According to r2SCAN+rVV10, the reaction N-H* + Al(iBu)3 → N-Al(iBu)2* + isobutane (Al(iBu)3 = triisobutylaluminium) on amorphous Si3N4 film surface with NH2 and NH site densities of 4.3 and 4.3 nm⁻², respectively (2.33 nm² of surface per supercell) (remark: not checked against measurements; its edge-sharing tetrahedra may be unusually reactive; one patch of a glass that a learned potential made; the slab has a lower form) has a ΔE, separated reactants → adsorbed products of -2.90 eV, a ΔE_rxn (separated reactants → separated products) of -2.49 eV, a net reaction energy with reactants and products at infinite separation and the surface annealed of -2.60 eV and a desorption energy of the gaseous by-product of 0.41 eV.